Computed values

## PoHgSe2 (space group C2/m), sheet, 3 layers
rVV10 results
average electron effective mass: 0.31 mₑ

## rhombohedral AuRbCsCl (space group R3m)
DFT-HSE06 results
average electron effective mass: 0.44 mₑ

## YGaI4 (space group C2/m), sheet, 1 layer
rVV10 results
remark: doubtful
average electron effective mass: 0.68 mₑ

## trigonal MgSrO₂ (space group P3₁21)
mBEEF results
average electron effective mass: 0.43 mₑ

## tetragonal Bi₃Zn₄Sr₄AsF₄ (space group I4mm)
DFT-r2SCAN results
remark: doubtful: the gap is so narrow that the bands may be inverted
average electron effective mass: 0.17 mₑ

## triclinic ordered Mg₀.₂Cd₀.₆Hg₀.₂Se₀.₂Te₀.₈ (space group P1)
DFT-PBEsol results
average electron effective mass: 0.06 mₑ

## monoclinic VLi₆SbO₈ (space group P2)
DFT-HSE06 results
average electron effective mass: 2.68 mₑ

## InSnCrF6 (space group P3)
MS1 results
average electron effective mass: 1.19 mₑ

## orthorhombic MgCa₂S₃ (space group Immm)
rMS-RPBEl results
remark: doubtful
average electron effective mass: 0.44 mₑ

## monoclinic ordered In₀.₂₅Al₀.₇₅P₀.₇₅Sb₀.₂₅ (space group Pm)
GAM results
average electron effective mass: 0.22 mₑ

## orthorhombic ordered PbS₀.₄Se₀.₂Te₀.₄ (space group Imm2)
DFT-r2SCAN results
remark: doubtful
average electron effective mass: 0.17 mₑ

## monoclinic Co₂Cs₄SeS₃F₂ (space group Cm)
r2SCAN+rVV10 results
remark: doubtful
average electron effective mass: 1.27 mₑ